When Pd6Au5Ge (space group Immm) is calculated with the RPA on formation and cohesion (on r2SCAN's orbitals), the cohesive energy by the RPA is 3.70 eV per atom and the formation energy by the RPA is -0.22 eV per atom.
When orthorhombic AlSI (space group Pca21) is calculated with the RPA on formation and cohesion (on r2SCAN's orbitals), the cohesive energy by the RPA is 3.51 eV per atom and the formation energy by the RPA is -1.14 eV per atom.
When orthorhombic ZrBe3 (space group Pmmn) is calculated with the RPA on formation and cohesion (on r2SCAN's orbitals), the cohesive energy by the RPA is 4.07 eV per atom.
When CsCl-type TiOs is calculated with the RPA on formation and cohesion (on r2SCAN's orbitals), the cohesive energy by the RPA is 7.35 eV per atom.